[SevenNet-0 (machine-learned potential)] MgZnSnGeO₆ (R3, No. 146): θD^el = 462.8 K
[GGA-PBE] w-BN, neutral interstitial lithium, under +1.5% of biaxial strain in the (0001) plane, 36-atom cell, B-rich (remark: doubtful: it includes the strain energy of another functional's geometry): defect formation enthalpy ΔHf = 7.73 eV
[GGA-PBE] FeNi₃B₄ (010) (Amm2, No. 38), 7.1 Å film (remark: doubtful: it includes the strain energy of another functional's geometry): E_surf = 2.60 J m⁻²
[PET-OMat-S (machine-learned potential)] Ru₅Rh₂ (C2/m, No. 12): K0 = 281 GPa